At the HSE06 level, ordered Al0.5Ga0.5As0.25Sb0.75 in Pmm2 shows a heat of formation of -0.31 eV/atom.
At the WC level, YAgS2 in P2/m shows a computed bandgap of 1.82 eV.
According to PBEsol, ordered Cd0.625Hg0.125Zn0.25Te in P3m1 has a compression modulus of 43 GPa.
According to PBEsol, wurtzite GaAs in P63mc (+3% biaxial strain in the (11-20) plane, other dimensions held) has a computed bandgap of 0.00 eV. When unstrained GaAs (sphalerite, F-43m) is measured, the band gap is 1.42 eV (298 K).
At the HISS level, LaRuSi3 in Fmm2 shows a D(E) averaged from about 0.4 eV below to about 0.4 eV above EF of 0.289 states/eV per atom.
At the N12 level, PtRhCu10 in C2/m shows a heat of formation of -0.04 eV/atom.
At the HSE06 level, Sc2Cu3Zn in P-3m1 shows a lowest optical phonon frequency at Γ (imaginary shown as negative) of 74.09 cm-1.
According to HSE06, ordered Cd0.2Hg0.8S0.6Te0.4 in R3m (on the lattice of MgHg4S3Te2) has a computed bandgap of 0.00 eV.